DFT results

Formula & Symmetry & System & Theory & Volume [Å³/atom] \\
\hline
Ba6Pa2O11 & P1 & no spin & r²SCAN & 20.2 \\
LiZn2AlTe4 & I-42m, tetragonal & - & r2SCAN+rVV10 & 28.7 \\